Computed values

formula & symmetry & theory & mean distance from the C site to its first shell of neighbours [Å] \\
\hline
Hf$_{5}$C$_{5}$O$_{2}$ & C2/m & GGA-PBEsol & 2.157 \\